| compound | system | functional | remark | result |
|---|---|---|---|---|
| an O vacancy holding two H in amorphous InGaZnO4 | mean over sites | HISS + transition-state theory with r2SCAN prefactors | a learned potential made the glass; not checked against measurements | log10 of the lowest-barrier hop's rate per second (charge 0, from two H on metals to one H on metal and a hydroxyl, at 100 °C) -6.0; log10 of the lowest-barrier hop's rate per second (charge 0, from two H on metals to one H on metal and a hydroxyl, at 250 °C) -0.5; log10 of the lowest-barrier hop's rate per second (charge 0, from two H on metals to one H on metal and a hydroxyl, at 400 °C) 2.7 |
| interstitial H in amorphous In2O3 (in cells of 150 atoms) | mean over sites | HISS + transition-state theory with r2SCAN prefactors | a learned potential made the glass; not checked against measurements; in r2SCAN it would probably ionise first at most sites; a larger cell would probably lower r2SCAN's barrier at most sites | log10 of the lowest-barrier hop's rate per second (charge -1, H moves among the metals, at 100 °C) 1.5; log10 of the lowest-barrier hop's rate per second (charge -1, H moves among the metals, at 250 °C) 4.9; log10 of the lowest-barrier hop's rate per second (charge -1, H moves among the metals, at 400 °C) 6.7 |